Simulation summary

3C-SiC, Nᵢ center, 3C polytype, charge +2, spin 1/2, about C2v symmetry | r²SCAN on HSE06 geometries | net spin on all the C atoms: 0.35 electrons | net spin on all the N atoms: 0.47 electrons | net spin on all the Si atoms: 0.18 electrons
a-Al₂O₃ with surface OH (rearranged structure) after OH → Br exchange at 0.9 sites/nm², 1.11 nm² cell | r²SCAN+rVV10 (remark: one patch of a glass that a learned potential made) | highest occupied level of the slab's upper half (relative to vacuum): -6.22 eV | lowest unoccupied level of the slab's upper half (relative to vacuum): -1.98 eV
tetragonal P4mm PbTiO₃(001) ferroelectric capacitor with Pt(001) electrodes under short-circuit boundary conditions, 17 cation planes thick, ending in PbO, fcc Pt strained to fit the film, abrupt single-domain model, with Ca in place of all the outermost cations at its top interface, polarized toward the top interface | PBEsol on r²SCAN+rVV10 geometries (remark: not checked against measurements; carriers spilled into the film in r2SCAN+rVV10, so barriers and fields reflect a pinned band edge, not the interface) | out-of-plane electric field in the film (negative if it opposes the polarization): -3.9 MV/cm
CH₂F₂ adsorbed on clean Ge(100)-(2×2), primitive cell, buckled dimers, coverage 0.78 per nm², intact | RPBE-D3//r²SCAN+rVV10 (remark: the same calculation in r2SCAN+rVV10 missed its lab check) | adsorption energy (negative if bound): -0.15 eV